First-principles data

Calculations on Zn-Si co-doped wurtzite GaN with 16.7% Zn and 16.7% Si on the cation sites (zero stress, single Ga32Zn8Si8N48 SQS, monodomain state) with HSE (remark: not checked against measurements) yield an elastic stiffness constant C11 of 358 GPa, an elastic stiffness constant C12 of 131 GPa, an elastic stiffness constant C13 of 99 GPa, an elastic stiffness constant C33 of 389 GPa and an elastic stiffness constant C44 of 98 GPa.